formula  space group  case  functional  result
HfSe₂  P-3m1  P substituting for Se, -3% (0001) epitaxial strain, dopant fraction 1/18  PBE+D3(BJ)  lattice parameter a 3.604 angstrom; lattice parameter c 6.102 angstrom; average bond length at the dopant site (3 nearest neighbors) 2.521 angstrom; atomic volume change ΔΩ/Ω_0 -0.673 %
MnCoB2  Pmn21  -  DFT (PBEsol)  lattice parameter a 3.010 angstrom; cell length b 5.220 angstrom; lattice parameter c 3.974 angstrom; calculated density 7.204 g cm⁻³; mean nearest-neighbour distance 1.959 angstrom; minimum nearest-neighbour distance 1.821 angstrom
SnPtS4  C2/m  As substituting for S (next to 2 Pt and 1 Sn), 1 in 24  r2SCAN+D3(BJ)  lattice parameter a 12.79 angstrom; cell length b 3.617 angstrom; lattice parameter c 6.264 angstrom; average bond length at the dopant site (3 nearest neighbors) 2.541 angstrom; atomic volume change ΔΩ/Ω_0 -0.913 %
Al₂Ru₄NbTi  P4/mmm  Zn substituting for Al (site 1 of 2), 1/8 substitution  DFT (r2SCAN)  lattice parameter a 4.319 angstrom; lattice parameter c 6.102 angstrom; average bond length at the dopant site (8 nearest neighbors) 2.655 angstrom; atomic volume change ΔΩ/Ω_0 0.005 %